| compound | case | theory | remark | result |
|---|---|---|---|---|
| gaseous SiMe3(NHSiMe3) | name: hexamethyldisilazane (HMDS) | G0W0@ωB97X-D3(BJ)//ωB97X-D3(BJ) | not checked against measurements | binding energy of occupied level 12 (counted from the highest, with levels of like energy grouped) 21.9 eV; binding energy of occupied level 13 (counted from the highest, with levels of like energy grouped) 22.7 eV; binding energy of occupied level 14 (counted from the highest, with levels of like energy grouped) 22.8 eV; binding energy of occupied level 15 (counted from the highest, with levels of like energy grouped) 25.8 eV |
| gaseous B(CF3)3 | name: tris(trifluoromethyl)borane | G0W0@ωB97X-D3(BJ)//ωB97X-D3(BJ) | not checked against measurements | binding energy of occupied level 12 (counted from the highest, with levels of like energy grouped) 38.8 eV |
| gaseous BH(OMe)2 | name: dimethoxyborane | G0W0@ωB97X-D3(BJ)//ωB97X-D3(BJ) | not checked against measurements | binding energy of occupied level 12 (counted from the highest, with levels of like energy grouped) 23.0 eV; binding energy of occupied level 13 (counted from the highest, with levels of like energy grouped) 31.4 eV; binding energy of occupied level 14 (counted from the highest, with levels of like energy grouped) 32.3 eV |